First-principles data

Within transition-state theory on HSE06-D3(BJ)//r2SCAN+rVV10, the reaction PH2(tBu) → PH(tBu)* + H* (PH2(tBu) = (tert-butyl)phosphine) on amorphous Al2O3 with 7.2 OH per nm² (1.11 nm² cell, gas at 10 Pa) (remark: r2SCAN+rVV10 missed its lab check on sticking probabilities; one patch of a glass that a learned potential made; the slab has a lower form; with estimated vibrations) is found to have a common logarithm of the forward reaction rate coefficient (per second, from the adsorbed state) at 250 °C of -11.0.
The reaction [C2H3O2]* + MoO2Br2 → Br* + [C2H3O2]MoO2Br at a full inhibitor layer of acetic acid (bound by AcOH + OH* → C2H3O2* + H2O; 3.4 per nm²) on amorphous SiO2 with 4.1 OH per nm² (1.45 nm² cell, gas at 10 Pa) was studied in transition-state theory on rev-vdW-DF2//r2SCAN+rVV10 (remark: not checked against measurements; a higher saddle may lie on the way; an unconfirmed saddle; one patch of a glass that a learned potential made; the slab has a lower form; with estimated vibrations), where its common logarithm of the forward reaction rate coefficient (per second, from the adsorbed state) at 400 °C equals 0.3.